First-principles data

[HSE] ThZn4 (I4/mmm), (100) surface, 8.4 Å film: density of states within about 0.2 eV of the Fermi energy = 0.658 states/eV per atom
[MS1] NbIrIn(10-10) (#189), t_film = 20.0 Å: work function φ = 4.39 eV
[GGA-PBEsol] galena (PbS) (#225), yttrium-on-lead substitution (Y_Pb), 1/16 substitution: cell parameter a = 5.890 Å, average of the 6 shortest interatomic distances from the doping site = 2.779 Å, volume change per atom = -0.707 %
[rVV10] WSnS2Se2 (Cm): volume per atom = 23.8 Å³/atom
[r²SCAN] Fe7Co (#187), manganese-on-iron substitution (Mn_Fe) (site 2 of 4), Mn doping level: 14.3% (remark: doubtful: the cells may be in different spin or electronic states, so their differences needn't come from the stated change): density of states within about 0.4 eV of the Fermi energy = 1.303 states/eV per atom
[r²SCAN] Ti3Ir2NiGaSi2 (#38): average distance d_avg from Si to the 12 nearest atoms = 2.724 Å
[SevenNet-l3i5 (machine-learned potential)] ZnTiO3(001) (#2), t_film = 10.0 Å: surface energy σ = 0.49 J m-2
[GGA-PBEsol] BaV2MoO8 (C2/m) (remark: doubtful): max. atomic spin moment ms = 1.057 Bohr magnetons
[r²SCAN] Ag2In5Sn(010) (#8), t_film = 6.4 Å (remark: doubtful: it includes the strain energy of another functional's geometry): surface energy σ = 0.30 J m-2
[r²SCAN] LaZnAs2(100) (#129), t_film = 8.1 Å: work function φ = 3.89 eV
[GW (G0W0@r2SCAN)] LiCl2 (#2), sodium-on-lithium substitution (Na_Li), 1/8 substitution: computed largest energy gap near the Fermi level = 6.090 eV, computed energy gap between occupied and unoccupied states = 6.090 eV
[SevenNet-l3i5 (machine-learned potential)] SrYCuS3 (P21/m): volume per atom = 22.9 Å³/atom
[HSEsol] ordered Ga0.75Al0.25As0.75Sb0.25(11-20) (#160), t_film = 4.1 Å: electron affinity χ = 3.53 eV
[r²SCAN] Ni4Cu (C2/m): computed band-gap energy = 0.00 eV
[DD-PBE0] Li2MnTeO6 (#5), neutral oxygen vacancy (V_O) (site 3 of 3), 30-atom supercell: computed largest energy gap near the Fermi level = 2.525 eV, computed energy gap between occupied and unoccupied states = 2.525 eV, M_tot per cell = 9 Bohr magnetons, max. atomic spin moment ms = 2.712 Bohr magnetons
[r²SCAN] LaPtGa2Ge (#42): volume per atom = 20.1 Å³/atom
[GGA-PBEsol] Fe3Ni20B6 (#225), neutral oxygen in an interstitial position (O_i), 29-atom supercell: maximum host-atom displacement = 0.064 Å
[MACE-MPA-0 (machine-learned potential)] La2RuPt3As4 (#115), neutral platinum vacancy (V_Pt) (5-fold site), 30-atom cell, chemical potentials of the pure elements: formation energy E_f = 1.26 eV
[r²SCAN] La4Hf3O12 (#148): formation energy per atom = -3.89 eV/atom
[HSE] ordered InP0.5As0.5(010) (#8), t_film = 8.5 Å: E_vac − E_VBM = 5.48 eV
[GGA-PBEsol] ordered Ba0.5Sr0.5SO4 (#164): formation energy per atom = -2.30 eV/atom
[r²SCAN] PtNiAl3 (#11): formation energy per atom = -0.86 eV/atom
[r²SCAN] Y2MnCuC (#123), neutral copper vacancy (V_Cu), 30-atom cell, chemical potentials of the pure elements (remark: not the ground state): formation energy E_f = 1.01 eV
[GGA-PBEsol] Sn2Ge3Si7 (#6), phosphorus-on-germanium substitution (P_Ge) (site 2 of 3), 1/6 substitution: computed energy gap between occupied and unoccupied states = 0.000 eV